formula	symmetry	method	formation enthalpy [eV/atom]
Sn2ZnO3	Cmm2	r2SCAN	-1.3